First-principles data

| compound | symmetry | functional | result |
|---|---|---|---|
| Mg3PdIn3 | P63/mmc | DFT-r2SCAN | resistivity–mean free path product along the worst axis 16.0 ×10⁻¹⁶ Ω m² |
| Hf3Zr2Sb2 (hafnium zirconium antimonide) | C2/m, no. 12 | DFT-r2SCAN | resistivity–mean free path product along the worst axis 24.5 ×10⁻¹⁶ Ω m² |
| Sc3Ga2 intermetallic | P4/mbm, no. 127 | DFT-r2SCAN | resistivity–mean free path product along the worst axis 40.3 ×10⁻¹⁶ Ω m² |
| LaY5Cu4 intermetallic | P4/mmm, no. 123 | DFT-r2SCAN | resistivity–mean free path product along the worst axis 35.0 ×10⁻¹⁶ Ω m² |
| ScHf2Pt9 | P4/mmm | DFT-r2SCAN | resistivity–mean free path product along the worst axis 25.5 ×10⁻¹⁶ Ω m² |
| Th5Bi3 intermetallic | P6_3/mcm, no. 193 | r2SCAN+rVV10 | resistivity–mean free path product along the worst axis 28.6 ×10⁻¹⁶ Ω m²; degree of transport spin polarisation -6 % |
| Ta5NbMn4 | P4/mmm | DFT-r2SCAN | resistivity–mean free path product along the worst axis 25.3 ×10⁻¹⁶ Ω m² |
| MgCuAu4Al2 intermetallic | R-3m, no. 166 | DFT-r2SCAN | resistivity–mean free path product along the worst axis 10.2 ×10⁻¹⁶ Ω m² |